Ag1 In1 Se1 Te1 (space group R3m) / r²SCAN / volume: 31.1 Å³/atom
Al1 In2 N4 Sc1 (space group Cmmm), -3% uniaxial strain along [001] / optB88-vdW / theoretical band gap: 1.01 eV